First-principles data

[RPBE] indium(III) phosphide (space group F-43m), ordered alloy with N on 1 of 8 P sites, F-43m In₈P₇N cell, zero net charge, [111] tensile loading, transverse and shear stresses relaxed (remark: the structure may change to another form before the highest stress): true axial stress σt under 20.9% tensile strain = 6.71 GPa
[LAK on r²SCAN+rVV10 geometries] 2H-MoSe2 (P63/mmc) with Si on 2.08% of the Se sites (6.7×10²⁰ cm⁻³), bulk layered crystal, periodic array of neutral dopants, at the undoped r2SCAN+rVV10 lattice, no spin-orbit coupling (remark: not checked against measurements; one dopant per cell can't show mixed charge states): no. of free carriers per dopant (host conduction or valence band) = 0.00
[transition-state theory on RPBE with PBEsol's prefactor] isolated Pt adatom at the B-type step (triangular microfacet) on Rh(111) (remark: the same calculation in r2SCAN+rVV10 missed its lab check on barriers): single-path rate of adatom descent at the step via the hopping mechanism at 25 °C = 34000 s⁻¹, single-path rate of adatom descent at the step via the hopping mechanism at 100 °C = 1.1e+06 s⁻¹, single-path rate of adatom descent at the step via the hopping mechanism at 250 °C = 6.3e+07 s⁻¹, single-path rate of adatom descent at the step via the hopping mechanism at 400 °C = 5.8e+08 s⁻¹
[HSE06 on r²SCAN geometries] amorphous In-Zn oxide (In:Zn = 5:1), Zn atom (bonded to 4 O; 3.91 Å from the defect) at an O vacancy holding two H (charge +2; as one H on metal and a hydroxyl; the missing O was bonded to 3 In; nearest metals In at 2.0 Å, In at 2.3 Å, In at 2.7 Å, Zn at 2.8 Å and In at 3.5 Å) (remark: such values missed their lab check; a learned potential made the glass): ⁶⁷Zn quadrupole coupling constant (C_Q) = 19.6 MHz
[RPBE//rev-vdW-DF2] reaction HF* → F* + H* on Si-terminated PtSi(011) (axes b < a < c) precovered with 5.7 F per nm², cell cross-section 1.58 nm^2 (remark: the surface itself rearranges; counts from the reactant's rearranged layer; the top may be too high, as its layer is in a higher form than the reactant's): apparent activation energy relative to the gas-phase reactant = 1.33 eV, coverage-induced shift of the transition-state energy from its clean-surface value, both relative to the gas phase = 0.98 eV
[PBEsol ΔSCF on r²SCAN+rVV10 geometries] amorphous Al₂O₃ surface with OH at an areal density of 7.2 nm⁻², O atom (bonded to C and Hf, and to Al of the surface) of intact adsorbed Hf(OEt)4, adsorbed at a surface density of 0.45 × 10¹⁴ per cm² (remark: not checked against measurements; one small patch, and a learned potential made the glass; the surface is metastable, as it has a lower form; a bond of the surface opens): core-level O 1s binding-energy shift (relative to O bonded to C and Hf in gaseous Hf(OEt)4, a mean over 4 such atoms) = -0.47 eV
[LAK on r²SCAN geometries] Ga₂O₃ in the amorphous state, Ga atom (neighbours O at 1.80, 1.82, 1.85 and 1.92 Å; nearest metal Ga at 2.93 Å; 2.25 Å from the defect) at an O vacancy with one H 2.1 Å away (charge 0; as H on metal; the missing O was bonded to 3 Ga; the metals nearest to the vacant site are Ga at 1.1 Å, Ga at 1.8 Å, Ga at 3.0 Å, Ga at 3.5 Å and Ga at 3.7 Å) (remark: not checked against measurements; a learned potential made the glass; the isotropic part lacks core polarization; this form is never the stable one in HSE06): isotropic hyperfine coupling a_iso of gallium-69 = -26.2 MHz, ⁶⁹Ga principal hyperfine coupling (smallest in magnitude) = -23.1 MHz, intermediate-magnitude principal value of the ⁶⁹Ga hyperfine tensor = -27.5 MHz, principal value of A(⁶⁹Ga) with the largest magnitude = -27.9 MHz
[RPBE//rev-vdW-DF2] CH₃ adsorbed on O-precovered Ru(0001) with 5.9 O atoms per nm², cell cross-section 1.02 nm^2 (remark: the same calculation in rev-vdW-DF2 missed its lab check on clean surfaces): energy of adsorption (negative = exothermic) = -1.44 eV, change in E_ads with respect to the pristine surface (positive = less strongly bound) = 0.35 eV